## MoS3 (molybdenum(VI) sulfide) (Imma), +2% biaxial strain in the (001) plane
r2SCAN-L results
density of states within about 0.2 eV of the Fermi level: 0.670 states/eV per atom

## AuAlS2 (R-3m), +2% biaxial strain in the (0001) plane
r2SCAN meta-GGA results
energy relative to the unstrained cell: 6.547 meV/atom
mean in-plane stress, positive in tension: 2.686 GPa